DFT-LDA predicts that CuCo2S4 in Fd-3m has a density of electronic states g(E) within roughly 0.4 eV on either side of the Fermi level of 0.467 states/eV per atom.
PET-OMat-S (machine-learned potential) gives the (100) NiPdSi2 surface in Pmn21, orthorhombic (slab thickness = 6.8 Å) a surface energy of 1.36 J m⁻².